{"compound": "cubic LiZnP(110) with a cubic ZnSe(110) overlayer", "method": "r²SCAN+rVV10", "work of separation [J/m²]": 1.30, "shortest distance across [Å]": 2.37, "interface dipole [eV]": 0.800}
{"compound": "orthorhombic FeB(210) with a cubic Na(100) overlayer", "method": "r²SCAN+rVV10", "work of separation [J/m²]": 1.35, "shortest distance across [Å]": 2.64, "contact potential [eV]": -2.45}
{"compound": "orthorhombic SrZrO3(010) with a cubic Ag(110) overlayer, coincidence cell 4", "method": "r²SCAN+rVV10", "remark": "this method failed a lab check: work of separation", "work of separation [J/m²]": 0.941}
{"compound": "tetragonal MgF2(110) with a triclinic In4Sn3O12(01-1) overlayer", "method": "r²SCAN+rVV10", "work of separation [J/m²]": 0.917, "shortest distance across [Å]": 2.04, "interface dipole [eV]": -0.518}
{"compound": "tetragonal AgGaSe2(110) with a cubic NaCl(100) overlayer", "method": "r²SCAN+rVV10", "work of separation [J/m²]": 0.182, "shortest distance across [Å]": 2.32, "interface dipole [eV]": -0.686}
{"compound": "tetragonal BiOCl(001) with a tetragonal SrS2(001) overlayer", "method": "r²SCAN+rVV10", "work of separation [J/m²]": 0.314, "shortest distance across [Å]": 3.11, "interface dipole [eV]": -0.0915}
{"compound": "Ca(001) in contact with W2C(101) (ζ-Fe2N type)", "method": "r²SCAN+rVV10", "work of separation [J/m²]": 2.33, "work of adhesion (at most twice the metal's surface energy) [J/m²]": 1.10, "contact angle [degrees]": 0, "spacing [Å]": 1.91}
{"compound": "cubic NiAl(110) with a tetragonal CuAl2(211) overlayer", "method": "r²SCAN+rVV10", "work of separation [J/m²]": 2.92, "shortest distance across [Å]": 2.36, "contact potential [eV]": -0.585}